vdW-DF2 gives the (100) surface of Nb4WGe3 (I4/mcm) (10.0 Å film) a workfunction of 4.55 eV.
HSEsol predicts that the (010) surface of CsLiCdO2 (P-1) (22.5 Å film) (remark: doubtful: it includes the strain energy of another functional's geometry) has a surface energy σ of 0.56 J m⁻².
MACE-MPA-0 (machine-learned potential) gives a neutral Y-on-Sb antisite in K2YSbTe4 (P2/m) (32-atom cell, from the pure elements) a formation energy of -3.56 eV.
DFT (PBEsol) predicts that the GaPd2Sc2(0 0 1) surface (Immm) (11.5 Å thin film) has a workfunction of 2.82 eV.
HISS gives RhSbS3 (P21/m) a theoretical band-gap energy of 0.99 eV.
LAK gives WSiC2 (R3m) a mean density of states in a window of roughly ±0.4 eV centred on EF of 0.381 states/eV per atom.
DFT (PBEsol) predicts that a neutral Ge vacancy in Pd5InGe (P4/mmm) (28-atom cell, from the pure elements) has a formation energy of 3.84 eV.
MACE-MPA-0 (machine-learned potential) predicts that Al3CuAg3 (I4mm) (remark: doubtful: it relaxed to a cell whose proportions differ from the given one's by over 8%) has a ΔHf of -0.05 eV per atom.